Computed values

PET-MAD-S 1.6 (machine-learned potential) predicts that Hf$_3$NbCN$_2$ in Imm2, No. 44 has a volume per atom of 13.1 Å3/atom.

DFT-HSE06 predicts that CuAlTe$_2$ in I$\bar{4}$2d, No. 122 has a theoretical largest eigenvalue gap in the neighborhood of the Fermi level of 2.252 eV and a theoretical energy of the lowest unoccupied state relative to the highest occupied state of 2.252 eV. In experiments on it, the band gap is 2.06 eV.

BEEF-vdW predicts that LaTaGe(100) in P4/nmm, No. 129 (t$_{film}$ = 4.0 Å) has a work function φ of 3.29 eV.

PET-OMat-S (machine-learned potential) gives Sn$_3$Ge$_5$S$_2$Se$_4$Te$_2$ in I4mm, No. 107 (remark: doubtful: the cell and its end members may not have kept one structure) a mixing enthalpy with respect to P4mm Sn$_4$SSe$_2$Te and P4mm Ge$_4$SSe$_2$Te of -11.96 meV atom⁻¹.

SOGGA gives a neutral missing Cu atom ($\mathrm{v_{Cu}}$) (site 1 of 4) in Cu$_9$ZnGa$_2$ in P4/mmm, No. 123 (pure-element reservoirs, 48-atom supercell) (remark: doubtful: it includes the strain energy of another functional's geometry) an E$_{form}$ of 1.25 eV.

mBEEF gives AgAl$_2$Te$_4$ in P$\bar{4}$2m, No. 111 a density of states within about 0.4 eV of the Fermi energy of 0.404 states/eV per atom.

HSEsol predicts that a neutral missing Ba atom ($\mathrm{v_{Ba}}$) in Cs$_2$BaI$_4$ in C2/m, No. 12 (28 atoms per supercell) has a theoretical largest eigenvalue gap in the neighborhood of the Fermi level of 2.323 eV and a theoretical energy of the lowest unoccupied state relative to the highest occupied state of 1.829 eV.

optPBE-vdW predicts that a sheet of MoReS3Se in Cm (1 layer) (remark: doubtful) has a work function φ of 4.38 eV.

WC gives Mg$_2$Rh(010) in Cmcm, No. 63 (t$_{film}$ = 13.6 Å) a theoretical band gap E$_g$ of 0.00 eV.

DFT-PBEsol predicts that Li$_3$NbO$_4$(100) in I4/mmm, No. 139 (t$_{film}$ = 10.2 Å) has an E$_{vac}$ − E$_{VBM}$ of 6.19 eV.

SevenNet-l3i5 (machine-learned potential) predicts that a neutral Ge-on-Si antisite ($\mathrm{Ge_{Si}}$) in SrZn$_2$GeSi in I4mm, No. 107 (pure-element reservoirs, 25-atom supercell) has an E$_{form}$ of -0.17 eV.

rVV10 gives a sheet of HfTeHI in R3m (1 layer) a cleavage energy of 0.42 J/m2.